First-principles data

[hybrid DFT (HSE06)] BiMnCuSe3 in #11, (010) face, thickness t = 7.9 Å (remark: not the ground state): electron affinity (EA) = 3.99 eV
[DFT (PBEsol)] ScNi5 in P6/mmm, Al substituting for Ni (6-fold site), 6.67% Al: mean density of states in a window of roughly ±0.4 eV centred on E_F = 1.049 states/eV per atom, spin polarisation of the electronic states near the Fermi level = -6.32 %, largest on-site spin moment = 0.105 μ_B